4H-silicon carbide (#186), substitutional Al on the C site, 4H polytype, hexagonal carbon site, q = +1, 2 unpaired spins; PBEsol (remark: its small supercell probably lowers the symmetry; from a small supercell, whose images affect the defect strongly); nearest-neighbor Al–Si distance 2.21 Å; interatomic distance r(Al–Si) to the 2nd through 3rd closest Si atoms 2.25 Å; Al–Si distance (4th nearest Si atom) 2.26 Å